First-principles data

compound  space group  system  method  remark  result
Sr₂Ag₃ZnAl₄  #21  magnesium replacing silver (Mg_Ag) (4-fold site), 1 in every 9 substituted  WC  doubtful: it includes the strain energy of another functional's geometry  substitution energy 0.45 eV
HfSn₂S₆  #162  2D sheet, 3-layer slab  r2SCAN+D3(BJ)  -  electron affinity 5.81 eV
FeNiZn₂  #123  -  vdW-DF2  -  density of states within about 0.2 eV of the Fermi level 0.562 states/eV per atom; mean Fermi velocity 4.155 10⁵ m/s; spin polarisation near the Fermi level -37.93 %; largest spin moment on one atom 2.240 μB
FeCo₃Ni₂ (11-20) surface  #156  3.7 Å thick  DFT (r2SCAN)  -  density of states within about 0.2 eV of the Fermi level 0.781 states/eV per atom; spin polarisation near the Fermi level -65.48 %; largest spin moment on one atom 3.215 μB
NbVN₂  #187  -  TM  -  density of states within about 0.4 eV of the Fermi level 0.330 states/eV per atom
BaIrGa₂  #194  neutral iridium self-interstitial (Irᵢ), 32-atom host supercell, chemical potentials taken from the elemental phases  DFT (r2SCAN)  doubtful  defect formation energy 1.24 eV
GeTe2  I-42d  (110) surface, 8.2 Å film  hybrid DFT (HSE06)  -  calculated smallest direct gap 0.563 eV
Y₂Al (010) surface  #62  10.1 Å thick  BEEF-vdW  -  work function 3.69 eV